DFT results

With r²SCAN+rVV10, we obtain for Hf3RhCo2Al3 (P-62m) a formation enthalpy of -0.63 eV per atom.
With HSE06, we obtain for a neutral vacant S site (Va$_{S}$) (next to 2 As) in a sheet of AsS$_{2}$ (30-atom cell) (remark: doubtful) an E$_{vac}$ − E$_{CBM}$ of 3.53 eV.
Calculations on a two-dimensional (2D) nanosheet of NbSe$_{2}$I$_{2}$ (C2/m, monoclinic) (2 layers) with HSE06+D3 yield a computed band gap E$_{g}$ of 1.93 eV.
With LDA, we obtain for a neutral Mg vacancy in MgSc2Zn (P4/mmm) (32-atom cell) a density of states within about 0.4 eV of the Fermi energy of 1.031 states/eV per atom.
Calculations on a neutral vacant Ge site (Va$_{Ge}$) in Ru$_{4}$Zn$_{2}$GaGe (P4/mmm, tetragonal) (32-atom cell) with r²SCAN yield a mean outward relaxation of the nearest neighbours around the defect of -0.047 Å and a displacement d$_{max}$ of the most displaced host atom of 0.048 Å.
With MACE-MPA-0 (machine-learned potential), we obtain for the (0001) La$_{2}$Pd$_{6}$P surface (R$\bar{3}$m, rhombohedral) (11.3 Å film) a specific surface energy of 1.00 J/m².
With PET-OMat-S (machine-learned potential), we obtain for Ga substituting for Si (Ga$_{Si}$) (site 3 of 5) in VCoNi$_{3}$Si$_{7}$ (Amm2, orthorhombic) (1 in 14) an energy of substitution of 0.25 eV.
With r²SCAN, we obtain for the (110) surface of SnPo (F-43m) (12.7 Å film) (remark: doubtful: the cells may differ in a second way, such as a distortion that only some of them made, so their differences needn't come from the stated change) a specific surface energy of 0.00 J/m².
Calculations on Mg2Sc2Pd5Pt7 (I-42m) with LDA yield a computed band gap E$_{g}$ of 0.00 eV.
Calculations on Fe$_{3}$Al$_{4}$ (C2/m, monoclinic) with PBEsol yield a density of states within about 0.4 eV of the Fermi energy of 0.626 states/eV per atom, a spin polarisation of the electronic states near the Fermi level of -31.83 % and a largest local magnetic moment (spin contribution) of 1.933 Bohr magnetons.
With r²SCAN+SOC, we obtain for neutral In on the Au site (In$_{Au}$) (next to 6 Au, 1 In, 3 Mg and 4 Sc) in MgSc$_{2}$Au$_{4}$In (R$\bar{3}$m, rhombohedral) (32-atom cell, from the pure elements) (remark: doubtful: it includes the strain energy of another functional's geometry) a defect formation enthalpy ΔH$_{f}$ of 0.77 eV.
Calculations on the (101) surface of Ir5ZnAl4 (P4/mmm) (11.7 Å film) with rev-vdW-DF2 yield an E$_{vac}$ − E$_{F}$ of 4.31 eV.
Calculations on the (110) surface of Ca4Mg5Sc (P4/mmm) (5.4 Å film) with MACE-MPA-0 (machine-learned potential) yield a specific surface energy of 0.54 J/m².
Calculations on Sc5Pt4Sn (P4/mmm) with HSE06 (remark: doubtful: it includes the strain energy of another functional's geometry) yield a formation enthalpy of -1.22 eV per atom.
Calculations on Sn substituting for Mg (next to 12 Cu, 1 In and 3 Mg) in Mg3Cu8In (P3m1) (1 in 9) with r²SCAN yield a density of states within about 0.4 eV of the Fermi energy of 0.333 states/eV per atom.
Calculations on Ta substituting for Yb (Ta$_{Yb}$) in MgZn2-type YbOs$_{2}$ (1 in 12) with rMS-RPBEl (remark: doubtful: it includes the strain energy of another functional's geometry) yield an energy of substitution of 0.05 eV.
With SevenNet-0 (machine-learned potential), we obtain for V$_{6}$AsP (Pm$\bar{3}$, cubic) a ΔH$_{mix}$ relative to V$_{3}$P (Pm$\bar{3}$n) and V$_{3}$As (Pm$\bar{3}$n) of 1.592 meV atom⁻¹.
Calculations on Cd substituting for Pd (8-fold site) in Mg3Pd4Al2 (P-3m1) (1 in 16) with r²SCAN yield a lattice constant a of 4.392 Å, a unit-cell edge length c of 8.408 Å, an average of the 8 shortest interatomic distances from the doping site of 2.774 Å and a ΔV/V (per-atom volumes) of 1.429 %.
With PBEsol, we obtain for SbVO$_{4}$ (P2$_{1}$/c, monoclinic) (remark: not the ground state; without LO-TO splitting) a highest-frequency Γ mode without LO–TO splitting of 670 cm⁻¹.
With HSEsol, we obtain for the (111) RhNi$_{3}$ surface (Pm$\bar{3}$m, cubic) (6.2 Å film) (remark: doubtful) an E$_{vac}$ − E$_{F}$ of 4.40 eV.
Calculations on the (10$\bar{1}$0) Ti$_{3}$Cu$_{4}$Ge$_{2}$ surface (P$\bar{6}$2m, hexagonal) (10.6 Å film) with HSE06 yield a density of states within about 0.2 eV of the Fermi energy of 0.362 states/eV per atom.
Calculations on MgPt4Ni2Pd2 (Imm2) with LDA (remark: doubtful: it includes the strain energy of another functional's geometry) yield a formation enthalpy of -0.20 eV per atom.
Calculations on Se substituting for Te (site 1 of 3) in Mo4S5Te3 (Pm) (1 in 6) with evGW0@r²SCAN yield a computed width of the largest electronic gap close to E$_{F}$ of 1.103 eV and a computed gap between the highest occupied and lowest unoccupied levels of 1.103 eV.
With r²SCAN+D3(BJ)-ATM, we obtain for the neutral Ta self-interstitial (Ta$_{i}$) in Cu$_{3}$TaS$_{3}$Te (R3m, rhombohedral) (32-atom cell) a computed width of the largest electronic gap close to E$_{F}$ of 0.478 eV and a computed gap between the highest occupied and lowest unoccupied levels of 0.162 eV.